Calculated properties

ordered Sn0.75Ge0.25Te in P2/c, +3% uniaxial strain parallel to [001] by MACE-MPA-0 (machine-learned potential) => energy difference ΔE with respect to the unstrained lattice 3.284 meV atom⁻¹, uniaxial normal stress (compression negative) 1.141 GPa
BaAg2SiO3Se in Cmm2, (100)-plane biaxial strain: +2%, cell clamped out of plane by DFT (r2SCAN) => energy difference ΔE with respect to the unstrained lattice 5.354 meV atom⁻¹, half-trace of the in-plane stress tensor (compression negative) 2.252 GPa
B27 TiSi, shear strain of +1.2% between the [001] and [100] directions by PET-OMat-S (machine-learned potential) => energy difference ΔE with respect to the unstrained lattice 0.681 meV atom⁻¹, shear stress 1.195 GPa
HfTiSnS6 in R-3, +2.25% uniaxial strain parallel to [11-20] by r2SCAN+D3(BJ) => energy difference ΔE with respect to the unstrained lattice 3.776 meV atom⁻¹, uniaxial normal stress (compression negative) 2.565 GPa